## PdNiGe [P4/nmm]
PBE results
volume: 14.1 Å³ per atom

## SnSi2Ge3 [P3m1], neutral vacancy on the Sn sublattice, 24 atoms per supercell
MS2 results
density of states within about 0.4 eV of the Fermi level: 0.245 states/eV per atom